{"compound": "Na2PbS2", "space_group": "C2/c", "method": "r²SCAN", "volume [Å³/atom]": 25.0}
{"compound": "Zr5In12Sn3", "space_group": "I4/m", "method": "LDA", "density [g/cm³]": 8.59, "energy above competing phases [meV/atom]": 17, "states at Fermi level [per eV per atom]": 0.23}
{"compound": "YZrCN", "space_group": "P4/mmm", "method": "r²SCAN", "formation energy [eV/atom]": -1.38}
{"compound": "In8W7Se15S7", "space_group": "R3", "method": "r²SCAN", "volume [Å³/atom]": 26.4}